{"formula": "aminated monoclinic HfO2(001), with 3.8 bridging NH2 and 3.8 bridging OH per nm²", "case": "Hf atom (in C6H18HfN3; bonded to 3 N, and to N and 2 O of the surface) of the adsorbed product of the step N-H* + Hf(NMe2)4 → N-Hf(NMe2)3* + HNMe2, coverage 0.95 per nm²", "xc": "r²SCAN on r²SCAN+rVV10 geometries", "remark": "the surface is metastable, as it has a lower form; the product may have lower forms", "ground-state partial charge on Hf from Bader analysis [e]": 2.43, "QTAIM charge of Hf in the presence of the core hole, including the hole's charge [e]": 2.45, "screening electrons gained by the adsorbate with the core hole (Bader count, which overstates charge transfer)": 0.35}